First-principles data

| crystal | space group | case | functional | remark | effective mass of electrons [mₑ] |
|---|---|---|---|---|---|
| Pb2SrCs2Se4 | No. 12 | - | HSE03 | - | 0.38 |
| AuRbCsP | No. 40 | - | r2SCAN+D4 | doubtful | 0.46 |
| SnZr2Hf2S10 | No. 12 | freestanding sheet, 2-layer | r2SCAN+D3(BJ) | - | 0.46 |
| Ba3RaTe4 | Pm-3m | - | HSEsol+SOC | - | 0.36 |
| Ba4As2S | Fd-3m | - | HLE17 | - | 0.67 |
| In2KCsF6 | No. 146 | - | DFT (PBEsol) | - | 0.67 |
| PdRb2Br3I | No. 38 | - | r2SCAN meta-GGA | - | 0.82 |
| K2Li2TiS4 | P1 | - | r2SCAN meta-GGA | doubtful | 6.74 |
| Na2K3RbAs2 | No. 156 | - | r2SCAN+rVV10 | - | 0.14 |
| CaPbMo2O8 | I-4 | - | mBEEF | - | 2.01 |
| Ti2HfSiO8 | No. 35 | - | DFT (PBEsol) | - | 1.26 |
| Bi2Sb2SeTe5 | No. 10 | - | HLE16 | - | 0.16 |